According to r2SCAN meta-GGA, a (101)-oriented surface of Mg₂O₇Ru₂ (space group #98) (remark: may be polar) has a surface energy per unit area of 1.13 J m⁻².

At the r2SCAN meta-GGA level, NiRh (space group P4/mmm) shows a shear modulus of 107 GPa and a Young's modulus E of 277 GPa.

According to PBEsol+DMFT at 600 K, NiO₄Se (space group #63) has a share of a single magnetic ion species in the poorer gap edge's states by dynamical mean field theory (DMFT) of 0.00 %.

According to r2SCAN meta-GGA, Ba2Cu3O5 (space group Cmmm) has a maximum local magnetic moment of 0.49 Bohr magnetons, a μ_0M_s of 0.00 T and an energy change from FM to the most stable non-FM ordering of -65 meV per magnetic atom.

According to AMSET (on r²SCAN's bands), perovskite ErLaO₃ has an electron mobility in the cell of 2.8 cm²/Vs and a hole mobility (μ_h) of the cell's absorber of 2.1 cm²/Vs.

At the r2SCAN meta-GGA level, CoNiPt₂ (space group #123) shows a theoretical density of 15.95 g/cm³, an energy relative to competing phases of 7 meV/atom, an atomization energy per atom of 5.32 eV atom⁻¹ and a density of states at the Fermi energy of 0.99 per eV per atom.

At the PBEsol+DMFT at 600 K with a fixed double counting, paramagnetic level, Co₃Ga₂Sb₂ (space group #71) shows a band gap of the paramagnetic state from DMFT of 0.0 eV, a DMFT mass renormalization of 1.53, a Sommerfeld coefficient γ per formula unit from DMFT of 22.7 mJ/(mol K²), a largest DMFT instantaneous on-site magnetic moment (z component) of 1.38 Bohr magnetons and a largest screened local moment along one axis from paramagnetic DMFT of 0.33 Bohr magnetons.

Measurements on LiO3Ta (R3c) find a density of 7.458 g/cm³ (single crystal, near-stoichiometric composition). At the r²SCAN+U level, paraelectric LiO₃Ta shows a theoretical density of 7.39 g/cm³.

According to r2SCAN meta-GGA, a (110)-oriented surface of chalcopyrite AlCuTe₂ has a surface energy per unit area of 0.39 J m⁻².

According to r²SCAN+U, Ca₃Ge₃Mn₂O₁₂ (space group #88) has a calculated energy band gap of 1.36 eV.

According to r2SCAN meta-GGA, tetragonal zircon BiO₄V has a net magnetization of 0.00 μ_B/atom.

At the r2SCAN meta-GGA level, B₄Fe₄Nd (space group #86) shows a volume of 10.9 Å³ per atom.